DFT results

HSE06 predicts that interstitial H near the interface of SiO2 on the polar faces of 4H-SiC (model 3) (5.0 Å into the 4H-SiC from interface 1, the Si face, (0001), of 4H-SiC against SiO2, bonded to 1 C + 1 Si at charge +1, bonded to 4 Si at charge -1) (remark: one site in one model; its depth differs with its charge) has a total spin moment in charge state -1 of 0.00 μ_B, a distance from the H atom to its nearest bonded neighbor, Si, in the -1 charge state of 1.793 angstrom and an IAO partial charge on H (charge state -1) of -0.31 e.
HSE06 predicts that an extra Ti atom at an interstitial site inside free-standing monolayer InSe (remark: the same atoms are lower as another defect; such sites, shapes and spins missed their lab check) has a total spin magnetisation (q = 0) of 2 μ_B, a shortest Ti–Se bond length, charge state 0 of 2.49 angstrom, a Bader net charge on titanium in charge state 0 of 1.33 e, a total spin magnetisation (q = -1) of 1 μ_B, a shortest Ti–Se bond length, charge state -1 of 2.43 angstrom and a Bader net charge on titanium in charge state -1 of 1.42 e.
HSE06 gives C on S's site in free-standing monolayer 1T-HfS2 (remark: the same atoms are lower as another defect; such sites, shapes and spins missed their lab check) a total spin magnetisation (q = +2) of 0.0 μ_B, a shortest C–S bond length, charge state +2 of 1.71 angstrom, a Bader net charge on carbon in charge state +2 of -0.89 e, a total spin magnetisation (q = +1) of 1 μ_B, a shortest C–S bond length, charge state +1 of 1.81 angstrom and a Bader net charge on carbon in charge state +1 of -1.16 e.
HSE06 predicts that an O vacancy with added H near the interface of amorphous SiO2 on amorphous InGaZnO4 (model 2) (3.2 Å into the amorphous InGaZnO4 from interface 1) (remark: one site in one model; the passivant doesn't stay bonded at the defect) has a total spin moment in charge state +2 of 1 μ_B, a distance from the H atom to its nearest bonded neighbor, O, in the +2 charge state of 0.973 angstrom, an IAO partial charge on H (charge state +2) of 0.41 e and a maximum Hirshfeld spin moment on a single atom (Ga), charge state +2 of 0.36 μ_B.
HSE06 predicts that tungsten on the indium site with added hydrogen near the interface of a-HfO$_2$ on a-In$_3$GaZn$_2$O$_8$ (distance from interface 1 into the amorphous In$_3$GaZn$_2$O$_8$: 1.3 Å) (remark: one site in one model; its depth differs with its charge) has a total spin moment in charge state +3 of 1 μ_B and a maximum Hirshfeld spin moment on a single atom (W), charge state +3 of 0.73 μ_B.
HSE06 predicts that interstitial H near the interface of HfO2/SiO2 on Si(001) (0.7 Å into the Si from interface 1, the upper (001) face of Si against SiO2, bonded to 2 Si at charge +1, bonded to 1 Si at charge -1) (remark: one site in one model) has a total spin moment in charge state 0 of 1 μ_B, a distance from the H atom to its nearest bonded neighbor, Si, in the 0 charge state of 1.506 angstrom, an IAO partial charge on H (charge state 0) of -0.16 e and a maximum Hirshfeld spin moment on a single atom (Si), charge state 0 of 0.40 μ_B.
HSE06 gives interstitial H near the interface of HfO2/SiO2 on Si0.75Ge0.25(001) strained to Si (0.4 Å into the Si0.75Ge0.25 from interface 4, the lower (001) face of Si0.75Ge0.25 against SiO2, bonded to 2 Si at charge +1, bonded to 1 Si at charge -1) (remark: one site in one model) a total spin moment in charge state 0 of 1 μ_B, a distance from the H atom to its nearest bonded neighbor, Si, in the 0 charge state of 1.488 angstrom, an IAO partial charge on H (charge state 0) of -0.15 e and a maximum Hirshfeld spin moment on a single atom (Si), charge state 0 of 0.45 μ_B.
HSE06 predicts that V_Ge near the interface of a pseudomorphic Si$_{0.75}$Ge$_{0.25}$ epilayer on Si(001) (distance from interface 1 into Si$_{0.75}$Ge$_{0.25}$ = 0.7 Å, 4 bonds to Si) (remark: one site in one model) has a total spin moment in charge state 0 of 0.00 μ_B and a shortest Si-Si distance across the vacancy in charge state 0 of 2.85 angstrom.
HSE06 gives the in-layer Pt interstitial defect in free-standing ML 1T-PtS$_2$ (remark: the same atoms are lower as another defect; the spin is unsure; such sites, shapes and spins missed their lab check) a total spin magnetisation (q = -1) of 3 μ_B.
HSE06 gives a Si dangling bond (backed by three Si, a model of the Pb1 centre) with added NH2 near the interface of SiO$_2$ on (001) silicon (0.7 angstroms inside the silicon from interface 2) (remark: one site in one model) a total spin moment in charge state 0 of 0.00 μ_B.
HSE06 predicts that Cu_ad on free-standing ML h-BN (remark: such sites, shapes and spins missed their lab check) has a total spin magnetisation (q = +1) of 0.0 μ_B, a shortest Cu–N bond length, charge state +1 of 2.25 angstrom, a Bader net charge on copper in charge state +1 of 0.72 e, a total spin magnetisation (q = 0) of 1 μ_B, a shortest Cu–N bond length, charge state 0 of 2.31 angstrom and a Bader net charge on copper in charge state 0 of 0.00 e.
HSE06 gives interstitial H near the interface of Hf$_{0.5}$Zr$_{0.5}$O$_2$/SiO$_2$ on Si(001) (1.5 Å into the amorphous Hf0.5Zr0.5O2 from interface 3, the second interface of SiO2 with Hf0.5Zr0.5O2, bonded to 1 O at charge +1, bonded to 1 Hf at charge -1) (remark: one site in one model) a total spin moment in charge state -1 of 0.00 μ_B, a distance from the H atom to its nearest bonded neighbor, Hf, in the -1 charge state of 1.816 angstrom and an IAO partial charge on H (charge state -1) of -0.29 e.
HSE06 predicts that In-for-S substitution in a freestanding 2H-phase MoS$_2$ monolayer (remark: such sites, shapes and spins missed their lab check) has a total spin magnetisation (q = +1) of 0.0 μ_B, a shortest In–Mo bond length, charge state +1 of 3.63 angstrom, a Bader net charge on indium in charge state +1 of 0.68 e, a total spin magnetisation (q = 0) of 1 μ_B, a shortest In–Mo bond length, charge state 0 of 3.45 angstrom and a Bader net charge on indium in charge state 0 of 0.60 e.
HSE06 gives near-interface oxygen vacancy in a-HfO$_2$/a-SiO$_2$ (within a-HfO$_2$, 5.5 Å beyond interface 1, first shell of 3 Hf) (remark: one site in one model) a total spin moment in charge state +1 of 1 μ_B, a shortest Hf-Hf distance across the vacancy in charge state +1 of 3.07 angstrom and a maximum Hirshfeld spin moment on a single atom (Hf), charge state +1 of 0.37 μ_B.
HSE06 predicts that an O vacancy near the interface of SiO2 on Si0.75Ge0.25(110) strained to Si (5.5 Å into the amorphous SiO2 from interface 2, at a site bonded to 2 Si) (remark: one site in one model) has a total spin moment in charge state +1 of 1 μ_B, a shortest Si-Si distance across the vacancy in charge state +1 of 4.48 angstrom and a maximum Hirshfeld spin moment on a single atom (Si), charge state +1 of 0.70 μ_B.
HSE06 gives P adatom on a freestanding 2H-MoSe$_2$ monolayer (remark: the same atoms are lower as another defect; such sites, shapes and spins missed their lab check) a total spin magnetisation (q = +1) of 2 μ_B, a shortest P–Se bond length, charge state +1 of 2.23 angstrom, a perpendicular height of the P atom above the sheet's outermost atomic plane for q = +1 of 2.15 angstrom, a Bader net charge on phosphorus in charge state +1 of 0.35 e, a total spin magnetisation (q = 0) of 1 μ_B and a shortest P–Se bond length, charge state 0 of 2.17 angstrom.